At the r2SCAN+rVV10 on rescaled rev-vdW-DF2 geometries level, H substituting for one Ru atom 2.3 Å beneath the stepped Ru(10-15) surface (side-of-vacancy site for H, vacancy formation energy included) (remark: the same calculation in rev-vdW-DF2 missed its lab check on pure metals; metastable, as the impurity lies lower away from the site) shows a defect formation energy of substitutional H at Ru site, referenced to gaseous ½ H2 and elemental solid Ru of 1.93 eV and a ΔE_seg (this site minus the equivalent site at 3.9 Å depth) of -0.61 eV. According to PBEsol on r2SCAN geometries, Pd_Ta substitutional defect in amorphous Ta50C25N25 (avg. over sites) (remark: not checked against measurements; a learned potential made the glass) has a formation energy of the substitutional atom, bulk Pd and Ta references of 1.69 eV.